Simulation summary

1. interstitially O-doped (2 -3 5)/(-1 0 -1) asymmetric GB (104°) in the MnP-type phase of NiSi, site ranked 49 of 156 from the most stable by a learned potential, 0.79 solute atoms per nm²: DFT-PBEsol (remark: not checked against measurements; may depend on the cell's size) segregation energy from its most stable site in bulk NiSi (negative if bound) -0.89 eV